Simulation summary

## decomposition of surface-bound HCO to surface-bound CO and hydrogen adatom on Ru(0001)
harmonic transition-state theory on optB88-vdW//rev-vdW-DF2 results
remark: the same calculation in rev-vdW-DF2 missed its lab check on barriers; no saddle, as the path falls straight to the products
log10 of the forward rate coefficient in s⁻¹ at 200 °C: 12.8
log10 of the forward rate coefficient in s⁻¹ at 300 °C: 12.8
log10 of the forward rate coefficient in s⁻¹ at 400 °C: 12.8
300 °C reverse rate constant per site at unit coverages, log10(k/s⁻¹): 2.0

## loss of one Br atom from adsorbed MoO2Br2 to the Mo(110) surface, leaving MoO2Br* and Br*, at a CH3 precoverage of 7.1 per nm², 1.12 nm² cell
harmonic transition-state theory on RPBE//rev-vdW-DF2 results
remark: only an estimate, as no saddle converged; may be too fast, as any rise to the separated fragments isn't counted
log10 of the forward rate coefficient in s⁻¹ at 200 °C: 6.9
log10 of the forward rate coefficient in s⁻¹ at 300 °C: 7.9
log10 of the forward rate coefficient in s⁻¹ at 400 °C: 8.5
base-10 logarithm of the reaction probability per incident gas molecule at 300 °C, if not blocked by the layer: -7.3

## decomposition of surface-bound Ir(CH2CHCH2)(CO)3 to surface-bound Ir(CH2CCH2)(CO)3 and hydrogen adatom on Ir(211)
harmonic transition-state theory on optB88-vdW//rev-vdW-DF2 results
remark: the same calculation in rev-vdW-DF2 missed its lab check on barriers; it probably has a faster way to split
log10 of the forward rate coefficient in s⁻¹ at 200 °C: 13.0
log10 of the forward rate coefficient in s⁻¹ at 300 °C: 13.1
log10 of the forward rate coefficient in s⁻¹ at 400 °C: 13.1
300 °C reverse rate constant per site at unit coverages, log10(k/s⁻¹): 2.3
log₁₀ of the surface reaction probability per collision from the gas phase at 300 °C: 0.0

## decomposition of surface-bound BH2Cl to surface-bound BHCl and hydrogen adatom on Rh(111)
harmonic transition-state theory on optB88-vdW//rev-vdW-DF2 results
remark: the same calculation in rev-vdW-DF2 missed its lab check on barriers; no saddle was found on the path; further bonds break past the saddle
log10 of the forward rate coefficient in s⁻¹ at 200 °C: 11.4
log10 of the forward rate coefficient in s⁻¹ at 300 °C: 11.8
log10 of the forward rate coefficient in s⁻¹ at 400 °C: 12.1
log₁₀ of the surface reaction probability per collision from the gas phase at 300 °C: 0.0

## the reaction SiCl2OCH(CH2N(CH3)2)(CH3)* → SiClOCH(CH2N(CH3)2)(CH3)* + Cl* on Ni-terminated δ-Ni2Si(100) (axes b < a < c)
harmonic transition-state theory on r2SCAN+rVV10//rev-vdW-DF2 results
remark: the same calculation in rev-vdW-DF2 missed its lab check on barriers
log10 of the forward rate coefficient in s⁻¹ at 200 °C: 9.8
log10 of the forward rate coefficient in s⁻¹ at 300 °C: 10.3
log10 of the forward rate coefficient in s⁻¹ at 400 °C: 10.6
300 °C reverse rate constant per site at unit coverages, log10(k/s⁻¹): 8.9

## the reaction SiH4* + Cl* → SiH3* + HCl* on Si-terminated C54-TiSi2(111) precovered with 7.3 Cl per nm², 1.36 nm² cell
harmonic transition-state theory on r2SCAN+rVV10//rev-vdW-DF2 results
remark: the same calculation in rev-vdW-DF2 missed its lab check on clean surfaces' barriers; the surface itself rearranges; the layer rearranges into a lower form than its reference; an adsorbed state may be short-lived; the layer has a lower arrangement that the search missed; the layer rearranges into a higher form than its reference, and a lower one may exist; may include a further rebuilding of the surface; a lower path may have been missed
log10 of the forward rate constant in s⁻¹ at 200 °C, per site at unit coverages: -5.9
log10 of the forward rate constant in s⁻¹ at 300 °C, per site at unit coverages: -3.1
log10 of the forward rate constant in s⁻¹ at 400 °C, per site at unit coverages: -1.0
300 °C reverse rate constant per site at unit coverages, log10(k/s⁻¹): 1.7

## reaction Ta(N(CH3)2)5(NH2)* → Ta(N(CH3)2)5* + NH2* on N-terminated ε-TaN(10-11)
harmonic transition-state theory on RPBE//rev-vdW-DF2 results
log10 of the forward rate coefficient in s⁻¹ at 200 °C: 5.6
log10 of the forward rate coefficient in s⁻¹ at 300 °C: 6.8
log10 of the forward rate coefficient in s⁻¹ at 400 °C: 7.6
300 °C reverse rate constant per site at unit coverages, log10(k/s⁻¹): -6.5

## the reaction AlH3F* → AlH3* + F* on W(110)
harmonic transition-state theory on rev-vdW-DF2 results
remark: this method missed its lab check on barriers
log10 of the forward rate coefficient in s⁻¹ at 200 °C: 1.5
log10 of the forward rate coefficient in s⁻¹ at 300 °C: 3.5
log10 of the forward rate coefficient in s⁻¹ at 400 °C: 4.9
300 °C reverse rate constant per site at unit coverages, log10(k/s⁻¹): 11.2